Calculated properties

(410) symmetric tilt boundary between bcc Mo grains with a Σ17 misorientation about [001] | PBEsol (remark: not checked against measurements) | work of separation 4.95 J/m²
OH-terminated amorphous SiO2 (4.1 OH nm⁻²), reaction O-[C6H15Si]* + HfCp(NMe2)3 → O-Hf(C5H5)(NMe2)2* + [C6H15Si]NMe2 (HfCp(NMe2)3 = (cyclopentadienyl)tris(dimethylamido)hafnium) at a full inhibitor layer of butyl(dimethylamino)dimethylsilane (bound by SiMe2(nBu)(NMe2) + H* → SiC6H15* + C2H7N; 2.1 per nm²), 10 Pa gas pressure, 1.45 nm² cell | transition-state theory on HSE06-D3(BJ)//r2SCAN+rVV10 (remark: not checked against measurements; a higher saddle may lie on the way; a spectator ligand has slipped on or left its metal; from a constrained structure, not a true saddle; one patch of a glass that a learned potential made; the separated products may be too high; the slab has a lower form; with estimated vibrations) | log10 of the net rate per site in s⁻¹, ignoring competing reactions (150 °C) -33.3 | log10 of the net rate per site in s⁻¹, ignoring competing reactions (250 °C) -27.8 | log10 of the net rate per site in s⁻¹, ignoring competing reactions (350 °C) -24.0
zirconium silicide (Zr2Si) (space group I4/mcm), V_Zr–V_Si complex | r2SCAN (remark: not checked against measurements; its lowest form is 2 × Si vacancy plus Si on Zr's site; uses lower magnetic states in which it wasn't relaxed) | binding energy (positive if they attract) (Si vacancy and Zr vacancy) 0.54 eV
amorphous InGaZnO4 cooled from the melt at 3 K/ps, O atom (bonded to 1 In, 2 Ga and 1 Zn; 4.00 Å from the defect) at interstitial H (charge -1; as a hydroxyl; nearest metals Zn at 2.2 Å, In at 2.6 Å, Ga at 2.6 Å, In at 2.7 Å and In at 2.8 Å) | HSE06 on r2SCAN geometries (remark: such values missed their lab check; a learned potential made the glass; metals trap two of the electrons, and in HSE06 such forms are almost never as stable as charge +1; includes a lasting rearrangement of the glass) | quadrupole coupling C_Q of ¹⁷O -2.35 MHz
isolated slab with 8 metal-atom layers built from bulk ferroelectric Pca21 HfO2 in the (110) orientation, polar axis along c, clean surfaces | one-shot HSE06 on r2SCAN+rVV10 orbitals and geometries (remark: not checked against measurements) | surface energy (mean of both faces) 1.67 J/m² | energy relative to the bulk monoclinic (P21/c) phase 547.8 meV per cation | energy of the crystal that it was cut from relative to the bulk monoclinic (P21/c) phase 71.9 meV per cation
elementary step CH3N(CH)CH2CH2N(CH3)CH3* → CH3N(CH)CH2CH2N(CH2)CH3* + H* at the Al/Co-terminated (110) surface of CoAl | optB88-vdW//rev-vdW-DF2 (remark: not checked against measurements) | reaction energy (each species adsorbed separately) -0.08 eV
gas-phase reaction MoCl5 + cyclo[OSiH2OSiH2] → Mo(OSiH2OSiH2Cl)Cl4, second reactant: a molecular model of a siloxane ring of two Si; surface modeled: silica | r2SCAN-D4//ωB97X-D3(BJ) (remark: not checked against measurements) | reaction enthalpy at 298 K -152.4 kJ/mol
β-Si3N4, P_Si center, spin magnetic moments of 0 and 1 μB in charge states +1 and 0, respectively | HISS (remark: one charge is never the lowest (negative U); such barriers missed their lab check, and real ones can be far lower) | classical capture barrier from the configuration-coordinate curves (hole capture at charge 0) 1.44 eV
Pca2₁ HfO2 with 3.12% Sr on cation sites, compensated by vacancies on 1.56% of O sites, (111) epitaxial film, biaxial strain of +1%, alloy modelled by one Hf31SrO63 SQS, spatially uniform switching where the spacer layers turn polar and the polar layers turn into spacers | r2SCAN+rVV10 (remark: this method missed its lab check; another path to the same state is lower; real films switch at far lower fields) | intrinsic coercive field from the path's steepest slope (forward) 14.7 MV/cm | intrinsic coercive field from the path's steepest slope (backward) 14.2 MV/cm
rocksalt TiC (space group Fm-3m), B_i center, most stable configuration on the diffusion path | r2SCAN (remark: not checked against measurements) | isotropic principal value of the elastic dipole (positive if it expands the crystal) 10.9 eV
hydroxylated m-ZrO2(-111) with 4.5 bridging OH/nm², reaction O-H* + MoOF4 → O-MoOF3* + HF, 1.33 nm² periodic slab model | rev-vdW-DF2//r2SCAN+rVV10 (remark: not checked against measurements; other bonds change too) | reaction energy (from the separated reactants to the separated products) -1.90 eV | desorption energy of the gaseous product 0.80 eV
bare, unpassivated (110) RuAl, surface Al atom (bonded to 6 Ru and 3 Al, and to Ti of the adsorbate; 0.1 Å below the adsorbate-free surface's top heavy atom; one of 2 alike) beside reacted TiBr4 (split into Br3Ti (on Al and Ru) and Br (on Ru)), coverage = 1.00/nm2 | RPBE ΔSCF on r2SCAN+rVV10 geometries (remark: its lab check passed, but had no case like this; other products may be lower) | core-level Al 2p3/2 binding-energy shift (relative to the substrate's own line) 0.26 eV
the reaction CH3* → CH2* + H* on Ru(0001) precovered with 6.9 CH3 per nm², 1.02 nm² cell | rev-vdW-DF2 (remark: not checked against measurements) | reaction energy (each species adsorbed separately) 0.26 eV
XeF2/Si(111):H, with each top-layer Si bonded to a single H, coverage 0.87 per nm², reacted: split into Xe (unbound), F (on Si) and HF (with H from the surface, unbound), 2 Xe-F bonds opened | rev-vdW-DF2//r2SCAN+rVV10 (remark: not checked against measurements; other products may be lower) | reactive adsorption energy from the gas (negative if exothermic) -5.22 eV
bare (111) surface of cubic bixbyite Y2O3, O atom (in ClMoO2; bonded to Mo, and to Y of the surface) of reacted MoO2Cl2 (split into ClMoO2 (on O and Y) and Cl (on Y)), coverage = 0.52/nm2 | r2SCAN on r2SCAN+rVV10 geometries (remark: other products may be lower) | Bader charge of O (ground state) -0.97 e
gaseous SiMe3Et, name: ethyltrimethylsilane | ωB97X-D3(BJ) | Hirshfeld charge on the Si atom 0.38 e | Hirshfeld charge on each methyl ligand -0.10 e | Hirshfeld charge on the ethyl ligand -0.09 e
the reaction Rh(cyclo[C(CH2)CHCHCHCH])* → Rh* + cyclo[C(CH2)CHCHCHCH]* on Rh(111) | r2SCAN+rVV10//rev-vdW-DF2 (remark: the same calculation in rev-vdW-DF2 missed its lab check; the saddle has no imaginary mode on a rigid slab; the slab's lower magnetic state isn't used) | activation barrier from the adsorbed reactant 0.41 eV
reaction Ni(Me-amd)2* → Ni(CH3NC(CH3)NCH2)(Me-amd)* + H* on Ni-terminated δ-Ni2Si(100) (axes b < a < c), Me-amd: N,N'-dimethylacetamidinate | rev-vdW-DF2 (remark: this method puts whole depositions too far uphill) | reaction energy (each species adsorbed separately) 0.15 eV
aqueous cleavage of the Ge-Si bond of Ge(OSiH3)(SiH3)2-SiH3 (a cluster model of SiGe under its native oxide) by F⁻, associative attack at 1 molar etchant, with 3 more water molecules included explicitly | LC-ωPBE-D3(BJ)/SMD//B3LYP-D4 (remark: this method missed its lab check; in ωB97M-V/SMD it lies below a neighboring minimum, so is no barrier from that side) | Gibbs energy of the second transition state relative to the separated reactants (Ge-O forms and Ge-Si breaks, 25 °C) 155.3 kJ/mol
IrCl2* + H* → IrCl* + HCl* on Ir(111) | harmonic transition-state theory on optB88-vdW//rev-vdW-DF2 (remark: the same calculation in rev-vdW-DF2 missed its lab check on barriers; a bond is so stretched that an adsorbate may be little more than its pieces) | log10 of the forward rate constant in s⁻¹ (200 °C, per site at unit coverages) 2.9 | log10 of the forward rate constant in s⁻¹ (300 °C, per site at unit coverages) 4.8 | log10 of the forward rate constant in s⁻¹ (400 °C, per site at unit coverages) 6.1
hydroxylated wurtzite ZnO(0001) (5.6 bridging OH/nm²), surface Zn atom (bonded to 4 O, and to O of the adsorbate; 1.1 Å below the adsorbate-free surface's top heavy atom) beside intact adsorbed MoO2Cl2, coverage = 0.92/nm2 | PBEsol ΔSCF on r2SCAN+rVV10 geometries (remark: its lab check passed, but had no case like this; the slab has an unscreened polarization field; partly dissociated, with a bond stretched by over 18%; the slab's own field lowers the top's lines by roughly 0.2 eV against the substrate's; its calibration, in a metal, may not carry over; a bond of the surface opens) | core-level Zn 2p3/2 binding energy (from the vacuum level of the adsorbate-free surface, calibrated to one measured line) 1024.13 eV
homogeneous gas reaction in which ZnCl2 and Si2H6 swap ligands to yield ZnHCl and SiH3SiH2Cl | PBE0-D3(BJ)//ωB97X-D3(BJ) (remark: not checked against measurements) | activation enthalpy at 298 K (from separated reactants, singlet path) 80.0 kJ/mol
AlCl3 adsorbed on Si0.5Ge0.5(100), with OH on each dimer's Si and H on its Ge, on alternate sides of the row, coverage 0.82 per nm², intact | rev-vdW-DF2//r2SCAN+rVV10 (remark: not checked against measurements; one random arrangement of the alloy; counts from the monomer, though the vapour can be largely dimers) | adsorption energy (negative if bound) -1.71 eV
clean Ni(111) surface after uptake of 4.8 S atoms/nm², in-plane supercell area: 0.62 nm2 | RPBE//r2SCAN+rVV10 (remark: its electronic state is in doubt; r2SCAN+rVV10 missed its lab check on level shifts) | work function 5.20 eV | change in work function from the unmodified surface 0.29 eV
amorphous In-Ga-Zn-O (In:Ga:Zn = 10:1:1), In atom (bonded to 5 O; to 6 O without the defect; 2.62 Å from the defect) at an O vacancy holding two H (charge +2; as one H on metal and a hydroxyl; the missing O was bonded to 3 In and 1 Zn; nearest metals In at 1.9 Å, In at 2.3 Å, Zn at 2.6 Å, In at 2.8 Å and In at 3.4 Å) | r2SCAN (remark: not checked against measurements; a learned potential made the glass; without the cell's charged background, about 0.2 eV higher per unit of positive charge; with the core hole its sign may differ) | initial-state In 1s binding-energy shift (relative to its element's mean in the defect-free film) -0.02 eV | initial-state In 1s binding-energy shift (relative to the same atom without the defect) -0.01 eV
adsorbed TiCl4 on the Si-terminated (111) surface of C54-phase TiSi2 at a preadsorbed Si coverage of 8.8 atoms nm⁻², periodic surface cell of 1.36 square nanometres | rev-vdW-DF2 (remark: this method missed its lab check on clean surfaces) | adsorption energy (negative if bound) -0.53 eV | change in adsorption energy from the clean surface (positive if weaker) 0.24 eV
missing O atom with H added, near the boundary of amorphous SiO2 on amorphous InGaZnO4 (model 2), z = 2.3 Å into amorphous InGaZnO4, with z = 0 at interface 1 | TASK (remark: one site in one model; shallow levels aren't counted; the passivant doesn't stay bonded at the defect; a nearby site is lower; a lower state of another sort isn't counted; includes a wider rearrangement of the stack) | stable charge across the gap of amorphous InGaZnO4 3 e
clean (0001) face of Al2O3 in the alpha phase, surface Al atom (bonded to 3 O, and to O of the adsorbate; 0.1 Å above the adsorbate-free surface's top heavy atom; one of 3 alike) beside intact adsorbed W(CO)6, coverage = 0.73/nm2 | r2SCAN ΔSCF on r2SCAN+rVV10 geometries (remark: its lab check passed, but had no case like this; its calibration, in a metal, may not carry over) | core-level Al 2p3/2 binding energy (from the vacuum level of the adsorbate-free surface, calibrated to one measured line) 78.94 eV
isolated slab with 6 metal-atom layers built from bulk ferroelectric Pca21 Hf0.5Zr0.5O2 in the (011) orientation, c-axis polarization, alternating hafnium and zirconium planes, uptake of 1 OH⁻ per 37 Å² on the positive face and as many H⁺ on the negative face | r2SCAN+rVV10 (remark: not checked against measurements) | surface energy (mean of both faces, relative to the crystal and free H2O at 0 K) 1.42 J/m² | energy relative to the bulk monoclinic (P21/c) phase and free H2O at 0 K 591.4 meV per cation | energy of the crystal that it was cut from relative to the bulk monoclinic (P21/c) phase 38.7 meV per cation | energy change from the bare film (per pair of charges put on the faces, taking up H2O, negative if favorable) -3.248 eV
PSG with a 1:8 P:Si atomic ratio (modeled as Si32P4O74), reaction Si-O + HF → Si-F + H-O of one molecule with one Si-O bond, one scissile bond of 1.62 Å selected for a low-lying transition state, with 4 O around the target Si and 2 Si around the leaving O, whose other bond is at 132° to it | rev-vdW-DF2 on r2SCAN+rVV10 geometries (remark: not checked against measurements; the glass is a bond-switching model) | energy of the molecule beside the bond before it reacts (relative to the free gas and the empty glass) -0.54 eV
Sn-doped t-ZrO2 (P42/nmc) with 6.25% cation substitution and 3.12% of O sites vacant, the vacancies left uncompensated, cell and ions relaxed to zero stress, single Zr30Sn2O62 SQS cell | LDA (remark: not checked against measurements) | shortest edge of the pseudocubic cell 5.040 Å | middle edge of the pseudocubic cell 5.043 Å | longest edge of the pseudocubic cell 5.122 Å
Ga-Zn-O in the amorphous phase (Ga:Zn at. ratio 1:2), O atom (neighbours Ga at 1.85 Å (which has 4 O), Zn at 2.02 Å (4 O), Zn at 2.03 Å (4 O), Zn at 2.20 Å (4 O); 2.89 Å from the defect) at an O vacancy (charge 0; the missing O was bonded to 2 Ga and 1 Zn; nearest metals Ga at 1.5 Å, Ga at 1.6 Å, Zn at 2.0 Å, Zn at 2.7 Å and Zn at 3.6 Å) | r2SCAN ΔSCF (remark: not checked against measurements; a learned potential made the glass) | core-level O 1s binding-energy shift (relative to its element's mean in the defect-free film) 0.09 eV